Computed values

With r²SCAN molecular dynamics, we obtain for one impact of a neutral 25 eV Ar atom on hydroxylated m-HfO2(-111) (2.3 terminal + 2.3 bridging OH nm⁻²) after 4.6 nm⁻² OH → F exchanges (impinging normally, impact parameters 1.81 Å (O, 0.2 Å below the top) and 0.91 Å (O, 1.0 Å below the top), slab 0 K, depth below the host's uppermost atom, negative if above) (remark: one trajectory, not a mean) an instantaneous projectile kinetic energy (t = 45.9 fs) of 4.60 eV, an instantaneous projectile kinetic energy (t = 87.1 fs) of 2.72 eV, an instantaneous projectile kinetic energy (t = 120 fs) of 3.58 eV, an instantaneous projectile kinetic energy (t = 135 fs) of 3.62 eV and an instantaneous projectile kinetic energy (t = 165 fs) of 3.61 eV.
With r²SCAN molecular dynamics, we obtain for one impact of a neutral 25 eV Cl atom on Si(100)-(2×1), with one F on each dimer atom (incident along the normal, aimed at a point 0.1 Å from the highest Si atom, on a line that passes 0.59 Å from F 1.5 Å above the top and 0.10 Å from Si at the top, slab at 0 K, depths below the host's highest atom, negative above it) (remark: one trajectory, not a mean) an instantaneous projectile kinetic energy (t = 34.1 fs) of 8.33 eV, an instantaneous projectile kinetic energy (t = 44.4 fs) of 5.32 eV, an instantaneous projectile kinetic energy (t = 140.9 fs) of 0.31 eV, an instantaneous projectile kinetic energy (t = 251.8 fs) of 1.69 eV, an instantaneous projectile kinetic energy (t = 338 fs) of 0.11 eV and an instantaneous projectile kinetic energy (t = 456.8 fs) of 0.80 eV.
With r²SCAN molecular dynamics, we obtain for one impact of a neutral 15 eV Ar atom on bare Ge(100), with buckled dimers (p(2×2)) (incident along the normal, on a line that passes 1.00 Å from Ge 1.6 Å below the top and 1.57 Å from Ge 3.0 Å below the top, slab at 0 K, depths below the host's highest atom, negative above it) (remark: one trajectory, not a mean) an instantaneous projectile kinetic energy (t = 44 fs) of 5.58 eV, an instantaneous projectile kinetic energy (t = 56.1 fs) of 6.63 eV, an instantaneous projectile kinetic energy (t = 79.5 fs) of 5.19 eV, an instantaneous projectile kinetic energy (t = 135.7 fs) of 3.35 eV, an instantaneous projectile kinetic energy (t = 180.7 fs) of 3.86 eV and an instantaneous projectile kinetic energy (t = 210.6 fs) of 3.94 eV.
With r²SCAN molecular dynamics, we obtain for one impact of a neutral 50 eV Ar atom on α-quartz SiO2(0001) with 9.7 geminal silanols per nm² after 9.7 OH per nm² were exchanged for Cl (normal incidence, aimed 0.1 Å from the highest Si atom, on a line passing 1.31 Å from an Cl 1.5 Å above the top and 0.10 Å from an Si at the top, slab at 0 K, depths below the host's highest atom, negative above it) (remark: one trajectory, not a mean) an instantaneous projectile kinetic energy (t = 0.8 fs) of 50.00 eV, an instantaneous projectile kinetic energy (t = 5 fs) of 49.89 eV, an instantaneous projectile kinetic energy (t = 9.2 fs) of 49.02 eV, an instantaneous projectile kinetic energy (t = 13.4 fs) of 44.85 eV, an instantaneous projectile kinetic energy (t = 17.8 fs) of 35.50 eV and an instantaneous projectile kinetic energy (t = 23.7 fs) of 26.29 eV.
Calculations on one impact of a neutral 25 eV Ar atom on β-Si3N4(0001), 6.0 nm⁻² NH2 + 6.0 nm⁻² NH, + 5.3 nm⁻² HCl (θ_i = 0°, aimed at a spot 0.1 Å from the highest-lying Si atom, trajectory line 1.22 Å from H lying 4.1 Å above the top and 0.33 Å from H lying 3.1 Å above the top, T = 0 K, evaluated at the force maximum on the projectile) with r²SCAN molecular dynamics (remark: the total energy wasn't well conserved; one trajectory, not a mean) yield an instantaneous projectile kinetic energy of 15.35 eV.